DFT results

* adsorbate-free Ir (111) facet, surface Ir atom (bonded to 9 Ir, and to Cl and W of the adsorbate; 0.1 Å above the adsorbate-free surface's top heavy atom; one of 2 alike) beside intact adsorbed WCl5, coverage = 0.98/nm2: RPBE ΔSCF on r²SCAN+rVV10 geometries (remark: its lab check passed, but had no case like this) Ir 4f7/2 binding energy (referenced to the Fermi level, calibrated to one measured line) 60.62 eV, Ir 4f7/2 BE shift from the substrate signal -0.19 eV